First-principles data

Formula & Symmetry & Case & Theory & Calculated electronic band gap [eV] & lab value \\
\hline
half-Heusler MgCuSn(1 1 0) surface & - & 6.5 Å film & rev-vdW-DF2 & 0.00 & - \\
SiGe(0 1 0) surface & Amm2 & 9.9 Å film, hydrogen-capped & HSE06 & 1.67 & Si0.5Ge0.5 (alloy, amorphous): optical gap = 1.43 eV (film, hydrogenated a-Si,Ge:H, about 50 at.% Ge, magnetron sputtered, Tauc plot) \\